Calculated properties

monoclinic WMo2SSe5 in Cm, No. 8, two-dimensional crystal, 1 monolayer
functional: rev-vdW-DF2
remark: doubtful
CBM depth below vacuum: 4.10 eV

cubic PdTl2F6 (110) surface in Fm-3m, No. 225, 12.1-Å-thick slab
functional: HSE06
CBM depth below vacuum: 4.69 eV

monoclinic TaWReS6 in Cm, No. 8, two-dimensional crystal, 1 monolayer
functional: r2SCAN+D3(BJ)
CBM depth below vacuum: 4.50 eV

rhombohedral CdAl4As4Se (11-20) surface in R3m, No. 160, 4.0-Å-thick slab
functional: HSE06
CBM depth below vacuum: 3.33 eV

trigonal Cs2LiCrBr6 (10-10) surface in P-3m1, No. 164, 6.4-Å-thick slab
functional: r2SCAN
CBM depth below vacuum: 3.64 eV

HfZrAs2S2 in Imm2, (100) surface, 3.6 Å film
functional: HSE06
CBM depth below vacuum: 3.86 eV

tetragonal In2PbF4 in I4/mmm, No. 139, two-dimensional crystal, 4 layers thick
functional: r2SCAN+rVV10
CBM depth below vacuum: 3.64 eV

tetragonal CdSnWO6 (100) surface in P42nm, No. 102, 7.3-Å-thick slab
functional: r2SCAN+rVV10
CBM depth below vacuum: 5.19 eV